Computed values

r2SCAN+rVV10 predicts that Lu in place of Al at the 180° domain wall on (10-10) in wurtzite AlN (the zigzag inversion boundary IDB*, charge 0, one defect per 185 Å² of wall) has a distance from Lu to its nearest bonded neighbor at the lowest-energy domain-wall site of 2.10 Å, a Lu Bader charge at the energetically favoured wall site of 1.94 e, a shortest Lu bond length in the preferred domain of 2.11 Å and an AIM charge of Lu (Bader partitioning) in the domain of lowest energy of 1.92 e.